Simulation summary

- cubic SrTiO3 [Pm-3m], interstitial Cu: DD-RSH-CAM (remark: a lower state may be missing; this method missed its lab check on levels) zero phonon line (hole capture at charge +1) 3.55 eV, relaxation energy (hole capture at charge +1) 1.58 eV, mean phonon energy (hole capture at charge +1) 64 meV, lower bound on the Huang Rhys factor (hole capture at charge +1) 24.6, classical barrier to nonradiative capture (hole capture at charge +1) 0.62 eV, emission peak if radiative (hole capture at charge +1) 1.97 eV
- dissociative electron attachment to gas-phase ZnS yielding S⁻ and Zn: PBE0-D3(BJ)//ωB97X-D3(BJ) (remark: not checked against measurements) thermochemical threshold energy at 0 K -0.66 eV
- zinc-blende aluminum monophosphide [F-43m, #216], hydrogen at the phosphorus position, 1×10²⁰ cm⁻³ defects in the +2 charge state, H displaced from the lattice site on relaxation, without phonon–carrier scattering: HSE06 (partly with r2SCAN force constants) + T-matrix and Boltzmann transport (remark: the same calculation in r2SCAN missed its lab check on dopants that give free carriers; the defect's scattering is probably a little low) lattice thermal conductivity at 200 K 54.2 W/(m K), lattice thermal conductivity at 400 K 32.4 W/(m K), lattice thermal conductivity at 600 K 24.1 W/(m K)
- amorphous TiO2 surface with an OH density of 4.1 nm⁻², reaction [C6H6N]* + MoCl5 → Cl* + [C6H6N]MoCl4 at a full inhibitor layer of aniline (bound by aniline + OH* → C6H6N* + H2O; 2.7 per nm²), 1.46 nm² of surface per supercell: rev-vdW-DF2//r2SCAN+rVV10 (remark: not checked against measurements; in the adsorbed product the ligand only bridges to the surface; one patch of a glass that a learned potential made) reaction energy (from the separated reactants to the adsorbed products) -1.31 eV
- the reaction acac* + O* → CH3C(O)CHC(CH2)O* + OH* on Mo(111), acac: acetylacetonate: r2SCAN+rVV10//rev-vdW-DF2 (remark: the same calculation in rev-vdW-DF2 missed its lab check) activation barrier from the separately adsorbed reactants 0.81 eV
- monoclinic hafnium(IV) oxide [P2_1/c, #14], copper at the hafnium position, total spin moment of 2 μB in the -1 charge state and 1 μB in the -2 charge state, with a metastable structure in the -1 charge state: HISS (remark: such values missed their lab check) relaxation energy (charge -1, from the geometry of charge -2) 1.42 eV, Huang Rhys factor (charge -1, from the geometry of charge -2) 45, effective phonon energy (charge -1, along the -1/-2 configuration coordinate) 27 meV, relaxation energy (charge -2, from the geometry of charge -1) 1.55 eV, Huang Rhys factor (charge -2, from the geometry of charge -1) 47, effective phonon energy (charge -2, along the -1/-2 configuration coordinate) 29 meV
- gaseous CoCl2(PH3), name: dichloro(phosphine)cobalt: ωB97M-V//ωB97X-D3(BJ) change in the anion's energy on relaxing from the neutral's geometry -0.21 eV
- heavily aluminum-doped germanium (Fd-3m, 3.12% of sites substituted, 1.4×10²¹ cm⁻³), periodic charge-neutral doping, pristine r2SCAN lattice constants, SOC not included, using the L-valley conduction band edge: HSE06 on r2SCAN geometries (remark: this method missed its lab check) rise of the absorption edge 0.847 eV, optical effective mass of the holes 0.319 m_e, unscreened plasma energy 2.43 eV